amorphous mixed oxide of indium, gallium and zinc in the atomic proportions 3:1:2, O atom (bonded to 3 In and 1 Zn; to 2 In and 1 Zn without the defect; 3.31 Å from the defect) at interstitial H (charge +1; as a hydroxyl; nearest metals Zn at 2.2 Å, Ga at 2.5 Å, In at 2.6 Å, In at 2.9 Å and In at 2.9 Å) | HSE06 on r2SCAN geometries (remark: such values missed their lab check; a learned potential made the glass) | C_Q(¹⁷O) 1.46 MHz
splitting of SiH2CH3* into CH3* and SiH2* on the C54-TiSi2(111) surface with silicon as the outermost layer | optB88-vdW//rev-vdW-DF2 (remark: not checked against measurements) | reaction energy E_rxn, non-interacting separate adsorbates 0.30 eV
a-HfO2 (6.7 OH/nm²), (cyclopentadienyl)trimethoxohafnium adsorbed, 1.19 nm² cell | ωB97M-V//r2SCAN+rVV10 (remark: not checked against measurements; one patch of a glass that a learned potential made) | ΔE_ads for the molecularly adsorbed state (negative = stable) -3.03 eV
clean (0001) surface of ruthenium in comparison with amorphous HfO2 bearing 6.7 OH per square nanometer, initial uptake of HfCl4 after the inhibitor butylamine (100 Pa; a layer with a one-molecule gap in each cell wherever it stays), precursor at 10 Pa | transition-state theory on optB88-vdW//r2SCAN+rVV10 (no better than guessing on published processes) (remark: r2SCAN+rVV10 missed its lab check on sticking probabilities; first steps on ideal surfaces, not a film's selectivity; one patch of a glass that a learned potential made; this approach missed its lab check on selectivity; uptake on Ru(0001) may be too high) | log10 uptake rate on Ru(0001) minus log10 uptake rate on HfO2 at 150 °C 0.0
a free-standing (001) film of 6 cation layers cut from θ (C2/m) Al2O3, indexed on a 11.8 × 2.9 × 5.6 Å cell, bare | HSE06 on r2SCAN+rVV10 geometries (remark: this method missed its lab check; it may have no barrier to the lower form; only metastable; the k-mesh can miss a band edge) | IP (bulk VBM, average of both sides) 8.95 eV
TiAl3 (I4/mmm, tetragonal), dissolved Mg, rich limits set by the pure elements or spontaneous vacancies, ignoring other compounds | PBEsol on r2SCAN geometries (remark: the same calculation in r2SCAN missed its lab check; this route is in doubt) | equilibrium Ea for Al-vacancy-assisted diffusion from the ground-state site, Ti-rich 2.78 eV | equilibrium Ea for Al-vacancy-assisted diffusion from the ground-state site, Al-rich 3.89 eV
ordered Hf0.5Zr0.5O2 (Pc, monoclinic), Ti on the Hf site next to a H interstitial defect, polar orthorhombic phase, Hf and Zr in alternate (001) planes, charge +1, C1 symmetry, local vibrational mode: the 2nd highest of 2, a bend or wag of H across its bond to O | PBEsol at r2SCAN's lattice | harmonic frequency 887 1/cm
CF on NH-covered TiN(111) (θ = 1 ML NH, next-layer N sites), coverage 1.08 per nm², intact | r2SCAN+rVV10 (remark: an idealized termination; at best metastable, as a reacted form is lower in r2SCAN+rVV10; a bond of the surface opens) | deformation energy of the surface 2.81 eV | molecular deformation energy on adsorption 0.18 eV | interaction energy of the deformed adsorbate and surface -5.81 eV | Ec^nl contribution to E_ads -0.18 eV | change in zero-point energy upon adsorption 0.14 eV | highest normal-mode wavenumber of the adsorbate in the harmonic approximation 1592 1/cm